With LAK on r2SCAN geometries, we obtain for 4H-SiC (P63mc) with Bi on 0.781% of the Si sites (3.8×10²⁰ cm⁻³) (periodic array of neutral dopants, site beside 4 C (quasi-cubic), at the undoped r2SCAN lattice, site symmetry 3m, no spin-orbit coupling) (remark: not checked against measurements; another form is close in energy, and other methods may prefer it) a shift upon doping of the lowest component of the split minority-spin CBM of -0.230 eV, a spectral weight, lowest split CBM level (minority spin) of 13 %, an energy of the second-lowest minority-spin CBM-derived level relative to the undoped CBM of -0.024 eV, a minority-spin spectral weight of the second-lowest CBM sublevel of 66 %, an energy shift with doping of the third-lowest level split from the conduction band edge (minority spin) of 0.066 eV and a share of spectral weight in the third-lowest sublevel of the split CBM, minority spin of 17 %. With rev-vdW-DF2, we obtain for SiH2CH3 adsorbed on Si-terminated C54-TiSi2(111) precovered with 10.3 CH3 per nm² (1.36 nm² cell) (remark: the surface itself rearranges; the layer rearranges into a higher form than its reference, and a lower one may exist; the layer has a lower arrangement that the search missed; may include a further rebuilding of the surface) a Bader charge on the adsorbate (net) of -0.10 e, a work-function difference between the surface with and without the adsorbate of 0.18 eV and a highest unscaled harmonic adsorbate frequency ω_max of 3049 1/cm. With r2SCAN+rVV10 on rescaled r2SCAN geometries, we obtain for N migration by the interstitial mechanism in HfB2 in P6/mmm (remark: not checked against measurements; a lower path may have been missed) an activation energy for migration in the (001) plane neglecting zero-point energy of 1.22 eV and an Em in the (001) plane (incl. r2SCAN ZPE) of 1.20 eV. Calculations on a (111) superlattice of perovskite BaTiO3 and CaTiO3 (1 and 1 cation planes in turn, stress-free) with r2SCAN+rVV10 (remark: not checked against measurements) yield a ΔEf w.r.t. 0.5 BaTiO₃ + 0.5 CaTiO₃ (both perovskite) of 233.5 meV per formula unit. Calculations on an O atom (bonded to C and Si, and to Si of the surface) of intact adsorbed Si(OEt)4 on dried amorphous SiO₂ surface with strained, exposed Si and a free OH density of 1.4 nm⁻² (surface coverage 0.69 nm⁻²) with HSE06 ΔSCF on r2SCAN+rVV10 geometries (remark: not checked against measurements; one small patch, and a learned potential made the glass; the surface is metastable, as it has a lower form; at best metastable, as a reacted form is lower) yield a shift in oxygen 1s binding energy from that of oxygen bonded to carbon and silicon in tetraethoxysilane vapour of 2.32 eV. Calculations on cleavage on the (110) plane of ZnTe in F-43m (cut between atomic planes 2.16 Å apart, with Zn and Te outermost on both sides) with DFT-r2SCAN yield a decohesion energy without relaxation at a separation of 1.4 Å beyond the equilibrium interplanar spacing of 0.935 J/m², a decohesion energy without relaxation at a separation of 1.9 Å beyond the equilibrium interplanar spacing of 1.106 J/m², a decohesion energy without relaxation at a separation of 2.6 Å beyond the equilibrium interplanar spacing of 1.215 J/m², a decohesion energy without relaxation at a separation of 3.6 Å beyond the equilibrium interplanar spacing of 1.262 J/m² and an energy per unit area to pull the two halves far apart without relaxation of 1.279 J/m². Calculations on CHC(O)CO* → CHC(C)O* + O* on Ir(100) with optB88-vdW//rev-vdW-DF2 (remark: not checked against measurements) yield an energy of reaction with all species adsorbed separately of -0.06 eV. With B3LYP-D4/C-PCM, we obtain for the second transition state in the aqueous cleavage of the Si-C bond of Si(OH)3-CH2F (a cluster model of a low-k film, as made or after a plasma) by HF (3 further explicit waters, etchant at 1 mol/L, associative path; at this point: Si-C breaks and H transfer) a Si–C distance to the leaving group of 2.418 Å and a magnitude of the imaginary vibrational frequency of 874 1/cm. With r2SCAN molecular dynamics, we obtain for the recoil ejection of Br from the surface of surface obtained by adding 2.8 Br atoms per nm² to bare Cu(110) (one trajectory with 3.941 eV imparted along the outward normal to the topmost atom, Br, held to the surface by 2 Br-Cu bonds, 0.72 nm² surface cell at 0 K) a m(Br) within the atomic spheres at t = 17.18 fs of 0.00 μB, a m(Br) within the atomic spheres at t = 37.69 fs of 0.00 μB, a m(Br) within the atomic spheres at t = 62.6 fs of 0.00 μB, a m(Br) within the atomic spheres at t = 87.82 fs of 0.00 μB, a m(Br) within the atomic spheres at t = 123.06 fs of 0.35 μB and a m(Br) within the atomic spheres at t = 158.93 fs of 0.41 μB. With harmonic transition-state theory on optB88-vdW//rev-vdW-DF2, we obtain for the dissociation step *CH₃OH → *CH₃ + *OH on Br/Mo(321) with 6.3 Br atoms per nm² already on the surface (supercell area of 1.11 nm²) (remark: the same calculation in rev-vdW-DF2 missed its lab check on clean surfaces' barriers; a structure isn't fully relaxed; the layer rearranges into a higher form than its reference, and a lower one may exist; a lower path, on which other bonds change too, may exist) a base-10 logarithm of the forward reaction rate constant in s⁻¹ at 200 °C of 5.8, a base-10 logarithm of the forward reaction rate constant in s⁻¹ at 300 °C of 7.5, a base-10 logarithm of the forward reaction rate constant in s⁻¹ at 400 °C of 8.7 and a base-10 logarithm of the per-site reverse rate constant in s⁻¹ at 300 °C and unit coverages of -5.4. With HSE06-D3(BJ)//r2SCAN+rVV10, we obtain for the etch step (*Si)2(*SiH)Si(OH) + HF(g) + HF(g) → (*Si)2(*SiH)SiF + HF(g) + H2O(g) (HF replacing OH, with a second HF as the proton's relay) on Si(100)-(2×1), with one OH and one H on each dimer, and every OH on the same side of the row (1.18 nm² cell) (remark: not checked against measurements; the surface is metastable, as it has a lower form) a coadsorption energy of the two molecules before reaction (negative = bound) of -1.37 eV. Calculations on HCOOH* → HCOO* + H* on Ru(0001) at a precoverage of 1.3 COD per nm² (1.59 nm² cell, cod: 1,5-cyclooctadiene) with rev-vdW-DF2 (remark: not checked against measurements) yield an energy of reaction with all species adsorbed separately of -1.21 eV. With TASK on r2SCAN+rVV10 geometries, we obtain for a short-circuited Pt(111)/wurtzite Al₀.₆₇Sc₀.₃₃N(0001)/Pt(111) capacitor (8 cation planes thick, ordered alloy with zigzag chains of the rarer cation, fcc Pt strained to fit the film, abrupt single-domain model, with 1 N removed and 1 O added for each outermost cation at its top interface, polarized away from the top interface) (remark: not checked against measurements) an Ez in the film (+z along the out-of-plane polarization) of 2.4 MV/cm. With DFT-r2SCAN, we obtain for a Ga atom (neighbours O at 1.86, 1.88, 1.93 and 2.17 Å; H at 1.63 Å; nearest metal Zn at 2.89 Å; 1.63 Å from the defect) at an O vacancy holding one H (charge -1; as H on metal; the missing O was bonded to 1 In, 1 Ga and 2 Zn; nearest metals Zn at 1.6 Å, Zn at 1.8 Å, Ga at 2.2 Å, In at 2.3 Å and Zn at 2.6 Å) in amorphous In-Ga-Zn-O (In:Ga:Zn = 1:3:6) (remark: such values missed their lab check; a learned potential made the glass; it may ionize in a larger cell; metals trap two of the electrons, and in HSE06 such forms are almost never as stable as charge +1) a ⁷¹Ga quadrupolar coupling constant C_Q of -11.9 MHz and an EFG tensor asymmetry of 0.63. Calculations on the nearest metal to an H on metal at interstitial H (charge -1) in amorphous In-Ga-Zn oxide (In:Ga:Zn = 1:4:1) with DFT-r2SCAN (remark: such values missed their lab check; a learned potential made the glass; some sites include a lasting rearrangement of the glass; most sites probably have a lower form) yield a magnitude of the ⁶⁷Zn quadrupole coupling constant C_Q, averaged over 5 sites where the metal is Zn of 24.3 MHz, a ⁶⁷Zn NMR quadrupolar coupling magnitude abs(C_Q), lowest of 5 Zn sites of 15.3 MHz, a maximum absolute nuclear quadrupole coupling constant C_Q of zinc-67 among 5 sites where that atom is zinc of 30.3 MHz, a ⁶⁷Zn NQCC (C_Q) magnitude scatter (1σ, N = 5 Zn sites) of 5.7 MHz, a magnitude of the ⁷¹Ga quadrupole coupling constant C_Q, averaged over 21 sites where the metal is Ga of 19.2 MHz and a lowest gallium-71 quadrupolar coupling magnitude C_Q across 21 sites where the atom is gallium of 5.6 MHz. Calculations on the transition state for the gas-phase protolysis reaction MoCl₃F₃ + HCl → MoCl₄F₂ + HF (singlet PES) with ωB97X-D3(BJ) yield a d(Mo–F) of the breaking bond of 2.10 Å, a MBO of the breaking Mo–F bond of 0.50, a d(H–Cl) of the breaking bond of 1.45 Å, a MBO of the breaking H–Cl bond of 0.60, a d(Mo–Cl) of the forming bond of 2.78 Å and a Mayer bond index for the forming Mo-Cl bond of 0.57. Calculations on the etch step (*As)2(*AsCl)InCl → the surface without it + InCl(g) (InCl leaving; once the site has reacted with 1 Cl2) on bare (110) facet of InAs (1.57 nm² supercell) with rev-vdW-DF2//r2SCAN+rVV10 (remark: not checked against measurements; it's only for a move to another site; other bonds change too) yield a reaction energy with the products still adsorbed of 1.04 eV. With rev-vdW-DF2, we obtain for the band of the bend of OH bonded to two Al (the 2nd highest in wavenumber of 3 such; one mode per cell) at the reacting site after the step O-H* + (O)2HfCl2* → (O)3HfCl* + HCl (earlier: HfCl4 binds at O-H and loses Cl as HCl, then the grafted group loses Cl as HCl to another O-H) on hydroxylated α-Al₂O₃(0001) surface with 15.3 bridging OH groups per nm² (1.4 nm² surface cell) (remark: such values missed their lab check in r2SCAN+rVV10; the product may have lower forms) a wave number (harmonic) of 832 1/cm. Calculations on one S atom captured by the V monovacancy in hexagonal VSi₂ in P6₂22 (6 Si and 1 V around the S atom, energy to form the vacancy counted, S₂ gas as the S source, removed V placed in a pure V reservoir) with RPBE on rescaled r2SCAN geometries (remark: not checked against measurements) yield an energy of solution ΔE_sol (ZPE not included) of 4.21 eV and a solution energy including r2SCAN zero-point energy of 4.25 eV. With transition-state theory with Eckart tunneling on r2SCAN-D4//ωB97X-D3(BJ), we obtain for the gas-phase abstraction reaction of Br atoms with Al(CH₃)₂Cl to give Al(CH₂)(CH₃)Cl and HBr (remark: the pair may be trapped as a complex) a decadic logarithm of the reaction rate constant in cm³ per molecule per second at 100 °C in the high-pressure limit of -13.3, a decadic logarithm of the reaction rate constant in cm³ per molecule per second at 200 °C in the high-pressure limit of -12.8, a decadic logarithm of the reaction rate constant in cm³ per molecule per second at 300 °C in the high-pressure limit of -12.4 and a decadic logarithm of the reaction rate constant in cm³ per molecule per second at 400 °C in the high-pressure limit of -12.2. Calculations on an adatom of Ni on free-standing monolayer MoS2 (2H) under 2% biaxial tension with r2SCAN+rVV10 yield a most stable charge state for EF at midgap of 0.00 e. Calculations on the As_Al defect in wurtzite AlN in P6₃mc (net spin moment: 1 μB for charge +1, 0 μB for charge 0) with r2SCAN + one-dimensional multiphonon theory with HSE06 coupling (remark: one charge is never the lowest (negative U); one vibration describes it poorly; depends on where the coupling is taken; such values missed their lab check badly, and real capture can be far faster) yield a hole capture cross-section σp at 300 K via direct multiphonon emission, defect charge q = 0 before capture of 2.9e-17 cm². Calculations on the product complex (PC) for the ligand exchange BBr₃(g) + Al(C₂H₅)₃(g) → BBr₂CH₂CH₃(g) + Al(C₂H₅)₂Br(g) (2S+1 = 1) with ωB97X-D3(BJ) yield a distance between the B and Br atoms whose bond is broken in the reaction of 2.14 Å, a Mayer bond index of the B-Br bond that the reaction cleaves of 0.77, a distance between the Al and C atoms whose bond is broken in the reaction of 4.22 Å, a Mayer bond index of the Al-C bond that the reaction cleaves of 0.00, a r(B–C) for the bond made in the reaction of 1.58 Å and a B–C Mayer BO (bond made in the reaction) of 1.20. Calculations on a Ga dangling bond (backed by three As) near the interface of HfO2 on GaAs(110) (1.0 Å into the GaAs from interface 2, the lower (110) face of GaAs against HfO2, total charge 0, reaction: Ga• + H2 → Ga-H + H) with LC-ωPBE (remark: one path at one site in one model; not checked against measurements) yield a reaction energy referenced to isolated reactants, with the products fully separated of 1.21 eV. With r2SCAN + T-matrix and Boltzmann transport, we obtain for the Cu_Sn defect in rutile SnO₂ (q = -1, S = 2/2, n_def = 1×10²⁰ cm⁻³, without phonon–carrier scattering, orientational average) (remark: this method missed its lab check on dopants that give free carriers; the defect's scattering is probably a little low; leaves out scattering by the defect's spin or reorientation) a lattice thermal conductivity at 300 K with defect scattering from force-constant changes only of 40.3 W/(m·K). Calculations on a Sn_Hf-Nb_Hf pair in monoclinic HfO₂ (charge 0, spin 1/2, about C1 symmetry, nucleus: O with 1 Nb at 1.98 Å, 1 Hf at 2.09 Å and 1 Sn at 2.12 Å, 1.98 Å from the atom with the most spin) with r2SCAN on HSE06 geometries yield a site spin magnetisation (Voronoi-cell integration) of 0.015 electrons. With HSE06 ΔSCF on r2SCAN+rVV10 geometries, we obtain for an O atom (in C5H7O2; bonded to C, and to Y of the surface; accepting an H bond from O) of reacted acetylacetone (enol) (split into C5H7O2 (on Y) and H (on O)) on hydroxylated cubic bixbyite Y₂O₃(111) (3.1 bridging OH/nm²) (surface coverage 0.52 nm⁻²) (remark: not checked against measurements; other products may be lower) a ΔBE(O 1s) relative to gas-phase acacH (O bonded to C) of -1.51 eV. With r2SCAN+rVV10 on rescaled r2SCAN geometries, we obtain for one Cl atom captured by the Nb monovacancy in tetragonal Nb₄N₃ in I4/mmm (lowest-energy Nb site, Cl coordinated by 5 Nb and 8 N, vacancy formation energy included, Cl from HCl with H₂ released, Nb referenced to the pure element) (remark: not checked against measurements) an energy of solution ΔE_sol (ZPE not included) of 2.33 eV and a solution energy including r2SCAN zero-point energy of 2.33 eV. Calculations on the gas-phase dissociation VH(vinyl)3 → V(vinyl)3 + H with r2SCAN-D4//ωB97X-D3(BJ) (remark: not checked against measurements) yield a bond cleavage energy at 0 K of 2.10 eV. With ωB97M-V/SMD//B3LYP-D4, we obtain for the bond-cleaving attack of water, assisted by NH₃, on the Si–O bond of the SiON cluster model Si(NH₂)₃-OSiH₃ in the aqueous phase (3 extra explicit H2O, [etchant] = 1 M, associative pathway) (remark: this method missed its lab check) a Gibbs free energy of the reactant complex relative to the separated reactants at 25 °C of 20.3 kJ/mol, a Gibbs free energy of the first transition state (Si-O bond formation and H transfer) relative to the separated reactants at 25 °C of 49.9 kJ/mol, a ΔG(INT1, adduct) at 25 °C relative to separated reactants of 49.4 kJ/mol, a ΔG(separated reactants → adduct Int2) at 25 °C of -5.6 kJ/mol, a TS3 free energy vs. free reactants (Si-O bond rupture, 25 °C) of 62.4 kJ/mol and a G(product complex) − G(separated reactants) at 25 °C of -13.7 kJ/mol. With ωB97M-V/SMD//B3LYP-D4, we obtain for the aqueous cleavage of the Y-O bond of Y(OH)F(H2O)-OY(OH)2(H2O) (a cluster model of Y2O3) by HCl (3 further explicit waters, etchant at 1 mol/L, its parts already together, a path on which the metal first binds the new group) (remark: this method missed its lab check; the metal has fewer neighbors than in many solids, so may react far more easily than its film; the metal may hold too few waters; ωB97M-V's barriers on metals are below measured ones; forms with a further bridge, which can be much lower, were left out) an in vacuo electronic energy contribution to the free energy of activation at 25 °C of 39.0 kJ/mol, a solvation part of ΔG_act (continuum model, T = 25 °C) of 8.2 kJ/mol, a ΔZPE term of the free-energy barrier ΔG‡ at 25 °C of -1.2 kJ/mol, a ΔH_therm contribution to ΔG‡(25 °C) of -4.5 kJ/mol and a -TΔS term in the Gibbs free energy barrier at 25 °C of 8.5 kJ/mol. Calculations on the reaction O-H* + WF6 → O-WF5* + HF (first ligand exchange) on hydroxylated β-Ga2O3(010), with 5.8 terminal OH and 5.8 bridging OH per nm² (1.37 nm² cell) with rev-vdW-DF2//r2SCAN+rVV10 (remark: not checked against measurements; a more strongly bound state lies off this path) yield an adsorption energy before reaction (negative if bound) of -0.76 eV.